Simulation summary

| Formula | Space group | Theory | Remark | Result |
|---|---|---|---|---|
| K₂AgLiTeSe | #24 | BEEF-vdW | doubtful | reciprocal of the direction-averaged inverse hole effective mass 0.489 m0 |
| Ti₃Pt₃Ge₂Si | #119 | r2SCAN | - | reciprocal of the direction-averaged inverse hole effective mass 0.640 m0 |
| Mg₂Zn₂CdS₂Te₃ | #8 | PBEsol | - | reciprocal of the direction-averaged inverse hole effective mass 0.442 m0; Hill-averaged shear modulus G_H 17.86 GPa; E_VRH 47.73 GPa; highest phonon frequency at q = 0 for the cell used in the calculation 341.9 cm^-1; mixing enthalpy with respect to Imm2 Mg₂Cd₃S₂Te₃ and Imm2 Mg₂Zn₃S₂Te₃ 0.003 meV/atom; ν_VRH 0.336 |
| RbKAuBi | #11 | BEEF-vdW | doubtful | reciprocal of the direction-averaged inverse hole effective mass 1.437 m0 |
| PbGeSTe | #8 | r2SCAN | - | reciprocal of the direction-averaged inverse hole effective mass 0.312 m0 |
| Cu2ZrSe3 | C2/m | r2SCAN | - | reciprocal of the direction-averaged inverse hole effective mass 0.505 m0; highest phonon frequency at q = 0 for the cell used in the calculation 271.9 cm^-1 |
| TiPb2O6 | P-31m | TM | - | reciprocal of the direction-averaged inverse hole effective mass 0.654 m0 |
| Na₂SeI₄ | #139 | optB88-vdW | - | reciprocal of the direction-averaged inverse hole effective mass 1.539 m0 |
| AlInGa₂O₆ | #8 | HSE06+D3(BJ) | doubtful | reciprocal of the direction-averaged inverse hole effective mass 1.447 m0 |
| P₂SSe₂ | #166 | optB86b-vdW | doubtful: the gap is so narrow that the bands may be inverted | reciprocal of the direction-averaged inverse hole effective mass 0.243 m0 |
| Mg₂LaTaO₆ | #148 | PBEsol | doubtful | reciprocal of the direction-averaged inverse hole effective mass 1.682 m0 |
| BiFeB₂O₆ | #148 | PBEsol+SOC | not the ground state | reciprocal of the direction-averaged inverse hole effective mass 1.173 m0; largest atomic spin magnetic moment 4.032 μB; maximum absolute local orbital moment 0.021 μB |